| Formula | Space group | System | Theory | Remark | Result |
|---|---|---|---|---|---|
| Ni$_3$CuAl$_4$ | Pmmm | - | r2SCAN meta-GGA | - | lattice constant a 2.888 Å; lattice constant b 4.077 Å; lattice constant c 8.154 Å |
| In$_5$AlP$_2$As$_4$ | P3m1 | neutral As vacancy (site 4 of 4), 48-atom cell, from the pure elements | DFT-LDA | doubtful: it includes the strain energy of another functional's geometry | defect formation energy 2.69 eV |
| MgZrRhCu | F-43m | neutral Cu-on-Mg antisite, 32-atom cell | r2SCAN meta-GGA | - | density of states within about 0.4 eV of the Fermi level 0.679 states/eV per atom |
| InGa$_2$P$_3$ | P$\bar{4}$m2 | Ge-for-Ga substitution (site 2 of 2), 1 in 16 | r2SCAN meta-GGA | - | lattice constant a 3.969 Å; lattice constant c 16.81 Å; mean distance from the doped site to its 4 nearest neighbours 2.403 Å; change in volume per atom 0.312 % |